Computed values

Calculations on Ta2Co9Ni (P4/mmm) with SevenNet-0 (machine-learned potential) yield a lowest zone-centre optic mode frequency (negative when imaginary) of 79.75 cm⁻¹.